Calculated properties

Q: What does DFT (PBE) give for In2Al2As2SbP in P1 (P1 ordering, 67% unlike pairs)?
A: The ρ is 4.485 g/cm³, the average nearest-neighbor distance ⟨dNN⟩ is 2.522 Å, the unit-cell parameter a is 7.363 Å, the cell length b is 8.506 Å and the cell length c is 10.40 Å.

Q: What does DFT (PBE) give for Fe2PtNi5 in Pmmm (-1% biaxial strain in the (001) plane)?
A: The maximum distance from Ni to its first-shell neighbors is 2.611 Å and the strain perpendicular to the (001) plane is 1.124 %.

Q: What does DFT (PBE) give for Cu2ScGaO4 in P-3m1?
A: The incompressibility is 140 GPa.

Task: estimate the DFT (PBEsol) result for MnAs in Pnma.
Answer: mean atomic volume 13.6 A^3/atom

Task: estimate the GW (G0W0@PBE) result for I-gold(I) bromide in I41/amd.
Answer: calculated E_gap 2.44 eV

Task: estimate the DFT (PBE) result for InCuO in Cmme.
Answer: mean atomic volume 18.7 A^3/atom

Task: estimate the DFT (r2SCAN) result for V3Re in P4/mmm.
Answer: density of states within about 0.2 eV of the Fermi energy 1.071 states/eV per atom and mean magnitude of the group velocity on the Fermi surface 3.917 10⁵ m/s

Task: estimate the DFT (PBEsol) result for NaCl-type ytterbium monoselenide (+2% (001) biaxial strain) (remark: doubtful).
Answer: average nearest-neighbor distance ⟨dNN⟩ 2.886 Å, shortest Yb–neighbor distance in the first coordination shell 2.886 Å and maximum distance from Yb to its first-shell neighbors 2.955 Å

Q: What does DFT (r2SCAN) give for HfMnZn in Ama2?
A: The density of states within about 0.4 eV of the Fermi energy is 0.617 states/eV per atom, the spin polarisation of the electronic states near the Fermi level is -12.12 % and the highest spin moment of any atom is 3.551 Bohr magnetons.

Task: estimate the GLLB-SC result for rhombohedral sodium niobate in R3c.
Answer: calculated E_gap 5.11 eV
In the lab, NaNbO3 (Pbcm) shows a band gap of 3.28 eV (approximate).

Task: estimate the DFT (PBE) result for willemite-II silicon nitride in I-43d (uniaxial strain ∥ [001]: +1.5%).
Answer: ρ 3.394 g/cm³, average nearest-neighbor distance ⟨dNN⟩ 1.757 Å, shortest N–neighbor distance in the first coordination shell 1.757 Å, maximum distance from N to its first-shell neighbors 1.760 Å and strain averaged over the two transverse directions -0.510 %
When unstrained Si3N4 (phase not stated) is measured, the density is 3.21 g/cm³ (ceramic).

Task: estimate the PBE+D3(BJ) result for SbSI (antimony sulfoiodide) in P21/m (uniaxial strain ∥ [100]: -1.5%) (remark: doubtful: the cells may differ in a second way, such as a distortion that only some of them made, so their differences needn't come from the stated change).
Answer: E_strain 0.653 meV per atom

Task: estimate the HSE06@PBE result for CdZnSn2O6 in R3.
Answer: calculated Eg^dir 3.047 eV

Q: What does LAK give for SnPtTe4 in P2/m (uniaxially strained by +2.4% along [010], zero transverse strain)?
A: The density of states within about 0.2 eV of the Fermi energy is 0.319 states/eV per atom.

Q: What does DFT (PBE) give for Sr2RuNbO6 in I4/m (-4.5% biaxial strain in (001), no Poisson relaxation)?
A: The average nearest-neighbor distance ⟨dNN⟩ is 2.067 Å, the shortest Nb–neighbor distance in the first coordination shell is 1.933 Å and the maximum distance from Nb to its first-shell neighbors is 1.997 Å.

Q: What does DFT (PBE) give for SnGe3O8 in Cmmm (uniaxial strain ∥ [001]: -4.5%)?
A: The lowest zone-center optical phonon frequency (negative if imaginary) is 105.9 cm^-1, the average ε∞ is 4.445 and the mean long-wavelength refractive index is 2.108.